Simulation summary

Within r2SCAN+rVV10, Ag(111) on top of LiF(110) (rock salt structure) (remark: this method failed a lab check: a work of adhesion's change between two substrates) is found to have a work of separation (WoS) of 0.470 J/m^2, a work of adhesion (lesser of the work of separation and twice the metal surface energy) of 0.469 J/m^2 and a contact angle θ of 128 deg.
Within r2SCAN+rVV10, I41/a BaMoO4(101) on P42/mnm TiO2(101) is found to have a work of interfacial separation of 0.856 J/m^2, a shortest nearest-neighbour distance across the interface of 1.95 Å and an interface dipole Δ of -2.34 eV.
Within r2SCAN+rVV10, R3̄m MgB₉N(0001) with a P4₂/mnm TiO₂(101) overlayer is found to have a work of interfacial separation of 1.83 J/m^2, a shortest nearest-neighbour distance across the interface of 1.41 Å and an interface dipole Δ of 0.313 eV.
Pnma CoB(210) with a Fm3̄m Yb(100) overlayer was studied in r2SCAN+rVV10, where its work of interfacial separation equals 3.06 J/m^2, its shortest nearest-neighbour distance across the interface equals 2.60 Å and its contact potential difference equals -2.67 eV.
F4̄3m BP(110) with a Pm3̄m ZrIr₃(110) overlayer was studied in r2SCAN+rVV10 (remark: this method failed a lab check: work of separation), where its work of interfacial separation equals 4.09 J/m^2.
I4̄2d CuGaSe₂(110) with a R3̄m RbTbSe₂(101̄1) overlayer was studied in r2SCAN+rVV10, where its work of interfacial separation equals 0.343 J/m^2, its shortest nearest-neighbour distance across the interface equals 2.42 Å and its interface dipole Δ equals -1.40 eV.
I4₁/a CaMoO₄(001) with a F4̄3m GaP(110) overlayer, fit 2 was studied in r2SCAN+rVV10, where its work of interfacial separation equals 0.551 J/m^2, its shortest nearest-neighbour distance across the interface equals 2.06 Å and its interface dipole Δ equals 0.607 eV.
Fm3̄m Au(110) with a Pmmn TaNi₃(001) overlayer, fit 4 was studied in r2SCAN+rVV10, where its work of interfacial separation equals 3.55 J/m^2, its shortest nearest-neighbour distance across the interface equals 2.47 Å and its contact potential difference equals -0.104 eV.
P4₃2₁2 ZnP₂(001) with an I4₁/a CaMoO₄(001) overlayer was studied in r2SCAN+rVV10, where its work of interfacial separation equals 0.616 J/m^2, its shortest nearest-neighbour distance across the interface equals 2.11 Å and its interface dipole Δ equals -0.525 eV.
Within r2SCAN+rVV10, P6₃/mmc LiNbO₂(0001) with a Cmcm ZrTe₅(010) overlayer (remark: this method failed a lab check: work of separation) is found to have a work of interfacial separation of 0.498 J/m^2.
Within r2SCAN+rVV10, R3̄m Bi₂Te₂Se(0001) with an I4/mmm Ca₄As₂O(001) overlayer is found to have a work of interfacial separation of 0.430 J/m^2, a shortest nearest-neighbour distance across the interface of 3.19 Å and an interface dipole Δ of -0.646 eV.
C2/c SrSiO₃(101̄) with a P4̄2₁m BaS₃(100) overlayer, fit 2 was studied in r2SCAN+rVV10, where its work of interfacial separation equals 0.657 J/m^2, its shortest nearest-neighbour distance across the interface equals 2.57 Å and its interface dipole Δ equals 0.359 eV.
Immm V3B4(001) on Pnma GdScO3(001) was studied in r2SCAN+rVV10 (remark: this method failed a lab check: work of separation), where its work of interfacial separation equals 2.33 J/m^2.
F4̄3m GaP(110) with a P6̄m2 NbN(101̄0) overlayer was studied in r2SCAN+rVV10 (remark: this method failed a lab check: work of separation), where its work of interfacial separation equals 0.762 J/m^2.
Within r2SCAN+rVV10, Pnna GeAsSe(001) on I4/mmm Ca4P2O(001) is found to have a work of interfacial separation of 0.500 J/m^2, a shortest nearest-neighbour distance across the interface of 3.07 Å and an interface dipole Δ of 0.839 eV.
Ca(111) on top of TiN(110) (rock salt structure) was studied in r2SCAN+rVV10, where its work of separation (WoS) equals 2.69 J/m^2, its work of adhesion (lesser of the work of separation and twice the metal surface energy) equals 1.12 J/m^2, its contact angle θ equals 0 deg and its separation between the metal and substrate slabs equals 1.83 Å.
Within r2SCAN+rVV10, Im3̄m Ta(110) with a Fm3̄m Ag(110) overlayer, fit 2 is found to have a work of interfacial separation of 3.00 J/m^2, a shortest nearest-neighbour distance across the interface of 2.76 Å and a contact potential difference of -0.812 eV.
Pnnm FeSe₂(010) with an I4̄2d CuBS₂(101) overlayer was studied in r2SCAN+rVV10, where its work of interfacial separation equals 0.705 J/m^2, its shortest nearest-neighbour distance across the interface equals 2.26 Å and its interface dipole Δ equals -0.0909 eV.
Within r2SCAN+rVV10, bilayer ThTe₂ (remark: this method failed a lab check: work of separation) is found to have an interlayer separation energy of 0.229 J/m^2.
Within r2SCAN+rVV10, Fm3̄m NiSi₂(111) with a Fm3̄m Pt(111) overlayer is found to have a work of interfacial separation of 4.07 J/m^2, a shortest nearest-neighbour distance across the interface of 2.24 Å and a contact potential difference of 1.19 eV.
Within r2SCAN+rVV10, Pm3̄m NdHg(110) with a Fd3̄m YNi₂(100) overlayer is found to have a work of interfacial separation of 2.45 J/m^2, a shortest nearest-neighbour distance across the interface of 2.55 Å and a contact potential difference of 0.450 eV.
P6₃/mmc GaSe(0001) with an Im3̄m Nb(110) overlayer was studied in r2SCAN+rVV10 (remark: this method failed a lab check: work of separation), where its work of interfacial separation equals 1.21 J/m^2.
Within r2SCAN+rVV10, Pnma CaSc2O4(001) on P42/mnm MnF2(100) is found to have a work of interfacial separation of 1.02 J/m^2, a shortest nearest-neighbour distance across the interface of 2.04 Å and an interface dipole Δ of -1.13 eV.
I-4 ZnIn2Te4(100) on I4/mcm SrS2(001) was studied in r2SCAN+rVV10, where its work of interfacial separation equals 1.01 J/m^2, its shortest nearest-neighbour distance across the interface equals 2.30 Å and its interface dipole Δ equals -0.194 eV.
Within r2SCAN+rVV10, R3̄m RbTbSe₂(0001) with a Fm3̄m Be₂C(111) overlayer is found to have a work of interfacial separation of 0.186 J/m^2, a shortest nearest-neighbour distance across the interface of 3.37 Å and an interface dipole Δ of 0.454 eV.
Within r2SCAN+rVV10, Fm3̄m ScSe(100) with a P6/mmm CoSn(0001) overlayer is found to have a work of interfacial separation of 2.13 J/m^2, a shortest nearest-neighbour distance across the interface of 2.21 Å and a contact potential difference of 1.70 eV.
Within r2SCAN+rVV10, Pm3̄m Pd₃Sn(110) with an I4₁/amd Sn(100) overlayer, fit 4 is found to have a work of interfacial separation of 2.71 J/m^2, a shortest nearest-neighbour distance across the interface of 2.63 Å and a contact potential difference of -0.169 eV.
P6₃/mmc Zr₂N₂S(0001) with a Fm3̄m Pd(111) overlayer was studied in r2SCAN+rVV10 (remark: this method failed a lab check: work of separation), where its work of interfacial separation equals 2.29 J/m^2.
Within r2SCAN+rVV10, Fd3̄m Si(100) with a R3̄m Sr₂NI(101̄1) overlayer is found to have a work of interfacial separation of 0.694 J/m^2, a shortest nearest-neighbour distance across the interface of 2.64 Å and an interface dipole Δ of -1.08 eV.
Within r2SCAN+rVV10, P4̄m2 AlInP₂(100) [zincblende (110)] with a Pnnm InS(010) overlayer is found to have a work of interfacial separation of 1.40 J/m^2, a shortest nearest-neighbour distance across the interface of 2.23 Å and an interface dipole Δ of 1.02 eV.
C2/m As₂Te₃(100) with a P6₃/mmc YCuO₂(101̄0) overlayer was studied in r2SCAN+rVV10, where its work of interfacial separation equals 0.336 J/m^2, its shortest nearest-neighbour distance across the interface equals 2.80 Å and its interface dipole Δ equals -0.0501 eV.
Within r2SCAN+rVV10, Cmcm NbB(001) on Fm-3m Ni(111) is found to have a work of interfacial separation of 4.46 J/m^2, a shortest nearest-neighbour distance across the interface of 2.04 Å and a contact potential difference of -1.58 eV.